Computed values

Nb4Co5Sb5 (I-4)
functional: DFT-PBE
average volume per atom: 19 Å³/atom

ordered SmMg1.5Cd0.5 (P4/mmm)
functional: DFT-r2SCAN
remark: 4f moments left out
largest atom-resolved magnetic moment: 0.13 μ_B
magnetic polarization J: 0.04 T
absolute value of the spin polarization at EF: 13 %
energy of the lowest non-ferromagnetic order relative to the ferromagnetic state: 11 meV per magnetic atom